Computed values

LaPd4Sn6(001) slab (space group I-42m, #121), film 15.0 angstroms in thickness
functional: PBEsol
surface energy: 0.7 J/m²